| crystal | space group | system | theory | remark | formation energy [eV] |
|---|---|---|---|---|---|
| zirconium platinum antimonide Zr₃Pt₄Sb₄ | I4̄2m | neutral antimony-on-zirconium antisite (Sb_Zr) (site 1 of 2), 33-atom supercell, elemental reference states | r2SCAN+SOC | doubtful: it includes the strain energy of another functional's geometry | 3.4 |
| Sn₂Ge₂SSe₇ | P3m1 | neutral selenium vacancy (V_Se) (site 6 of 7), 36-atom supercell, elemental reference states | HSE06+D3(BJ) | doubtful: it includes the strain energy of another functional's geometry | 1.7 |
| intermetallic Hf₃Zr₃GaBi₂ | P6̄2m | neutral bismuth vacancy (V_Bi), 27-atom supercell, elemental reference states | GAM | doubtful: it includes the strain energy of another functional's geometry | 3.6 |
| ScNi3B2 | Imma | neutral Ni-on-Sc antisite, 36-atom cell, from the pure elements | r²SCAN | - | 1.8 |
| WTa₂Ge₃Si₃ | C2 | neutral tantalum vacancy (V_Ta), 27-atom supercell, elemental reference states | MACE-MPA-0 (machine-learned potential) | - | 2.3 |
| hafnium molybdenum nitride Hf₂MoN₃ | P6̄m2 | neutral nitrogen vacancy (V_N) (site 2 of 3), 48-atom supercell, elemental reference states | r2SCAN+D3(BJ) | doubtful: it includes the strain energy of another functional's geometry | 1.3 |
| In₇NP₆ | Imm2 | neutral phosphorus vacancy (V_P) (site 2 of 3), 28-atom supercell, elemental reference states | HSE06 | doubtful: it includes the strain energy of another functional's geometry | 2.7 |
| FeRh2Co | I-4m2 | neutral Co vacancy, 32-atom cell, from the pure elements | PBEsol | - | 1.8 |
| intermetallic ZrZn₃ | P6₃/mmc | neutral zinc-on-zirconium antisite (Zn_Zr), Zn-rich environment, 24 atoms per supercell | mBEEF | doubtful: it includes the strain energy of another functional's geometry | 0.9 |
| ZnCd₄STe₄ | Cm | neutral zinc-on-cadmium antisite (Zn_Cd) (site 2 of 4), 30-atom supercell, elemental reference states | PBEsol | - | 0.0 |
| sodium scandium chromium oxide Na₂ScCrO₄ | P2/m | neutral oxygen vacancy (V_O) (6-fold site), 32-atom supercell, elemental reference states | HSE06 | - | 6.1 |
| thallium cobalt chloride Tl₃CoCl₅ | I4/mcm | neutral chlorine vacancy (V_Cl) (4-fold site), 36-atom supercell, elemental reference states | r2SCAN+rVV10 | doubtful: it includes the strain energy of another functional's geometry | 2.9 |
| PdGeS | Pca2₁ | neutral germanium vacancy (V_Ge), 24-atom supercell, elemental reference states | PBEsol | - | 3.1 |
| intermetallic Mg₄AuCu | I422 | neutral gold vacancy (V_Au), 48-atom supercell, elemental reference states | PET-MAD-S 1.6 (machine-learned potential) | - | 2.0 |
| zirconium titanium nitride Zr₅TiN₆ | C2/m | neutral zirconium vacancy (V_Zr) (site 2 of 3), 36-atom supercell, elemental reference states | PET-MAD-S 1.6 (machine-learned potential) | - | 2.7 |
| intermetallic MgScHfFe | P4mm | neutral hafnium self-interstitial (Hfᵢ), 32-atom supercell, elemental reference states | PBEsol | doubtful: a label or description may not fit the structure that was computed | 3.0 |